{"formula": "Cd4PbS3Te2", "sg": "Cm", "case": "on the lattice of Cd4HgS3Te2", "xc": "HSE06 hybrid DFT", "computed smallest direct gap [eV]": 2.068}
{"formula": "Cd4SeTeS2", "sg": "No. 38", "case": "+1.6% (100) biaxial strain", "xc": "GLLB-SC", "computed smallest direct gap [eV]": 0.804}
{"formula": "LiNbO3-type TiMgO3", "sg": "No. 161", "case": "(0001) biaxial strain, ε∥ = +2%, ε⊥ = 0", "xc": "HSE06 hybrid DFT", "computed smallest direct gap [eV]": 5.321, "hole mass (harmonic mean over directions) [m_e]": 2.195, "energy relative to the unstrained cell [meV/atom]": 11.29, "mean in-plane stress, positive in tension [GPa]": 8.529, "experimental value": "unstrained TiMgO3 (R-3): band gap = 3.7 eV (298 K)"}
{"formula": "FeO4", "sg": "No. 15", "case": "external pressure of 1.5 GPa", "xc": "rev-vdW-DF2", "remark": "doubtful: two programs disagree under rev-vdW-DF2", "computed smallest direct gap [eV]": 0.697}
{"formula": "Al2Ga3InN6", "sg": "No. 21", "case": "-2% (001) biaxial strain", "xc": "HSE06 hybrid DFT", "computed smallest direct gap [eV]": 3.106}
{"formula": "In7GaSe4S4", "sg": "P3m1", "case": "+3% biaxial strain in the (0001) plane, other dimensions held", "xc": "HSE06+D3(BJ)", "computed smallest direct gap [eV]": 0.995}
{"formula": "NaCs3S4", "sg": "No. 71", "xc": "MS2", "computed smallest direct gap [eV]": 2.195}
{"formula": "Kr", "sg": "No. 229", "case": "external pressure of 1.5 GPa", "xc": "r2SCAN+D3(BJ)", "computed smallest direct gap [eV]": 8.176, "experimental value": "Kr (solid, Fm-3m) at ambient pressure: band gap = 11.6 eV (single crystal)"}